Simulation summary

| formula | space group | case | theory | result | experiment |
|---|---|---|---|---|---|
| CaFCl | P4/nmm | -0.75% biaxial strain in the (001) plane | r2SCAN+D3(BJ) | calculated band gap 6.25 eV | - |
| Pt3NiGe2Si2 | Pm | +1.6% biaxial strain in the (010) plane | SevenNet-0 (machine-learned potential) | mean atomic volume 15.4 Å³ per atom | - |
| trigonal Hg2Zn2S3Se | No. 156 | - | PET-OMat-S (machine-learned potential) | mean atomic volume 24.4 Å³ per atom | - |
| trigonal LiMo3Te6 | No. 164 | - | PBE+D3(BJ) | heat of formation -0.16 eV per atom | - |
| cubic MoCo2Al | No. 225 | - | GGA-PBEsol | magnetization M 0.62 μ_B/atom | - |
| cubic Rb2MoCl6 | No. 225 | - | GGA-PBE | total DOS at the Fermi energy 0.960 states/eV per atom; near-EF spin polarization 100 % | - |
| Y4GaAlAs6 | P3m1 | - | GGA-PBEsol | heat of formation -0.70 eV per atom | - |
| hexagonal AlBNP | No. 187 | - | PBE+D3(BJ) | calculated band gap 0.56 eV | - |
| monoclinic Mg5SnO6 | No. 8 | - | PBE+D3(BJ) | calculated band gap 1.88 eV | - |
| LiAlCo4Se8 | F-43m | - | GGA-PBEsol | lowest zone-centre optic mode frequency (negative when imaginary) 97.50 cm⁻¹ | - |
| CdTe | - | -3% biaxial (001) strain at constant perpendicular cell length | PBE0 | calculated band gap 2.24 eV | unstrained CdTe (F-43m): band gap 1.45 eV (bulk) |
| InGa2Al3N6 | P3m1 | - | PET-OMat-S (machine-learned potential) | heat of formation -0.84 eV per atom | - |